Crystal, Space group, Functional, Remark, Result
intermetallic YIrZn, Pnma, r²SCAN, -, formation energy -0.75 eV per atom
(001)-oriented Ti18O17N13 surface, Amm2, r²SCAN, -, surface energy 1.01 J/m²
(001)-oriented Ag12TcAs3Se16 surface, Cm, r2SCAN+rVV10, perhaps lowered by a distortion, surface energy 0.36 J/m²
(0001)-oriented intermetallic HfAu8 surface, P-31m, r²SCAN, -, surface energy 0.69 J/m²